When Ba4CaCo2N4 in P2_1/c, no. 14 (temperature: 300) is calculated with Boltzmann equation in r2SCAN (remark: without scattering by spins), the mean lattice thermal conductivity at 300 K by the Boltzmann equation in r2SCAN is 1.17 W/(m K), the lattice thermal conductivity in its worst direction at 300 K by the Boltzmann equation in r2SCAN is 1.01 W/(m K) and the ratio of the best direction's lattice thermal conductivity to the worst's at 300 K by the Boltzmann equation in r2SCAN is 1.37.